At the MACE-MPA-0 (machine-learned potential) level, magnesium metasilicate [Cm] shows a bulk modulus of 81 GPa. As measured, MgSiO3 (Ca-poor pyroxene) has a bulk modulus of 108 GPa (adiabatic).
According to PET-OMat-S (machine-learned potential), Al<sub>3</sub>NP<sub>2</sub> [P3m1] (at the lattice parameters of Ga<sub>3</sub>NP<sub>2</sub>) has a bulk modulus of 84 GPa.
According to SevenNet-0 (machine-learned potential), ZrHf<sub>3</sub>O<sub>8</sub> [Immm] has a bulk modulus of 192 GPa.
At the PET-MAD-S 1.6 (machine-learned potential) level, InGaAlAs<sub>3</sub> [Cm] shows a bulk modulus of 63 GPa.
At the SevenNet-l3i5 (machine-learned potential) level, Li<sub>2</sub>TaNbO<sub>6</sub> [Pmm2] shows a bulk modulus of 117 GPa.
At the rev-vdW-DF2 level, 2H-tungsten(IV) telluride shows a bulk modulus of 40 GPa.
According to PBE, Ga<sub>2</sub>PAs [R3m] has a bulk modulus of 68 GPa.
According to PET-OMat-S (machine-learned potential), RuNiSi<sub>4</sub> [P4/mmm] has a bulk modulus of 152 GPa.
At the MACE-MPA-0 (machine-learned potential) level, BaAl<sub>2</sub>HfO<sub>6</sub> [P4/mmm] shows a bulk modulus of 180 GPa.
At the rev-vdW-DF2 level, BP [P-6m2] shows a bulk modulus of 71 GPa. In the lab, BP (F-43m) shows a bulk modulus of 172 GPa.
According to vdW-DF-cx, gallium monosulfide [P6<sub>3</sub>/mmc] has a bulk modulus of 71 GPa.
At the PET-OMat-S (machine-learned potential) level, TaSi<sub>6</sub>C<sub>7</sub> [R3m] shows a bulk modulus of 203 GPa.
At the PET-OMat-S (machine-learned potential) level, PdNiSi<sub>4</sub> [R-3m] (remark: doubtful: it relaxed to a cell whose proportions differ from the given one's by over 8%) shows a bulk modulus of 132 GPa.
At the SevenNet-l3i5 (machine-learned potential) level, InGa<sub>2</sub>Al<sub>2</sub>P<sub>5</sub> [Imm2] shows a bulk modulus of 71 GPa.
At the PET-OMat-S (machine-learned potential) level, Ti<sub>4</sub>Co<sub>7</sub>Ge<sub>3</sub>Si<sub>3</sub> [R3m] shows a bulk modulus of 177 GPa.
According to PBE, NiZrF<sub>6</sub> [Fm-3m] has a bulk modulus of 83 GPa.
According to PET-OMAD-S (machine-learned potential), Te<sub>3</sub>MoO<sub>12</sub> [R-3] has a bulk modulus of 103 GPa.
At the PBEsol level, Mg<sub>2</sub>TeSe [P-6m2] shows a bulk modulus of 56 GPa.
At the PET-OMAD-S (machine-learned potential) level, CaPtZnGa [R3m] shows a bulk modulus of 64 GPa.
According to rigid-ion Morse (force field), Mg<sub>2</sub>ZrGeO<sub>6</sub> [R3] has a bulk modulus of 163 GPa.
According to MACE-MPA-0 (machine-learned potential), Sc<sub>2</sub>InN<sub>3</sub> [Immm] has a bulk modulus of 173 GPa.
At the vdW-DF-cx level, trihafnium tetranitride [Fd-3m] shows a bulk modulus of 235 GPa. In experiments on Hf3N4 (phase not stated), the bulk modulus is 227 GPa.
At the r2SCAN level, AuCu3-type LuPd<sub>3</sub> shows a bulk modulus of 146 GPa.
According to PET-OMat-S (machine-learned potential), Fe<sub>2</sub>Co<sub>2</sub>PdNi [Cm] has a bulk modulus of 176 GPa.